DFT results

[r2SCAN] β-cristobalite SiO2 [No. 227], +1.2% strain applied along the [001] axis (remark: doubtful): directionally averaged hole effective mass (harmonic mean) = 1.412 m0
[RPBE] GeSi2N4 [No. 6], biaxial ε_∥ = -2%, (100) plane: directionally averaged hole effective mass (harmonic mean) = 1.390 m0
[PBEsol] GeHf2N4 [Pm] (remark: doubtful): directionally averaged hole effective mass (harmonic mean) = 2.024 m0
[PBEsol] ordered Mg0.125Zn0.875O [No. 6], -1% strain applied along the [001] axis: directionally averaged hole effective mass (harmonic mean) = 0.506 m0